DFT results

| Formula | Space group | System | Method | Defect formation energy (DFE) with EF at the center of the band gap, under defect-favoring growth conditions [eV] | Formation energy of the interstitial with the Fermi level at midgap, referenced to the pure element [eV] |
|---|---|---|---|---|---|
| In8SbAs7 | F-43m | interstitial Al | the study of a defect (r²SCAN+rVV10, against HSE06's band edges) | 1.61 | 1.11 |